* TiNi5P [P4/mmm]: GGA-PBEsol (remark: without LO-TO splitting) highest-frequency Γ mode without LO–TO splitting 396 cm⁻¹
* LaScC [Pmmn, orthorhombic]: GGA-PBEsol bulk modulus B0 44 GPa
* ordered Mg0.25Hg0.75Se [P-43m, cubic]: PET-OMAD-S (machine-learned potential) bulk modulus B0 49 GPa
* AgInTe2 [R-3m, rhombohedral]: LDA (VWN) ⟨vF⟩ 6.889 10⁵ m/s
* ZrMoGe4 [Cmmm, orthorhombic]: SevenNet-0 (machine-learned potential) cell volume per atom 16.9 Å^3/atom
* CdGa4P4Se [R3m, rhombohedral], -1% uniaxial strain parallel to [0001]: r2SCAN+SOC E_strained − E_unstrained 1.050 meV per atom, uniaxial normal stress (compression negative) -1.550 GPa
* Sb2Te2Se [P2_1/m, monoclinic]: GGA-PBEsol heat of formation -0.10 eV atom⁻¹
* Ga5N2As3 [R3m, rhombohedral]: r2SCAN+D3(BJ)-ATM computed electronic band gap 0.00 eV
* IBr [P21/c]: MACE-MPA-0+D3(BJ) (machine-learned potential) (remark: without LO-TO splitting) highest-frequency Γ mode without LO–TO splitting 218 cm⁻¹
* CaRuNiO6 [P312, trigonal], lattice fixed to that of BaRuNiO6: MACE-MPA-0 (machine-learned potential) lowest zone-centre optic mode frequency (negative when imaginary) -124.0 cm⁻¹
* ordered In0.5Al0.5Sb [R3m, rhombohedral]: r²SCAN D_calc 4.960 g/cm^3, nearest-neighbor distance averaged over all atoms 2.725 angstrom, cell length a 4.498 angstrom, c-axis length 44.16 angstrom, Al-site bond length averaged over the 4 nearest neighbours 2.714 angstrom
* Hf3In2Al [P4/mmm, tetragonal]: HSE06 computed electronic band gap 0.00 eV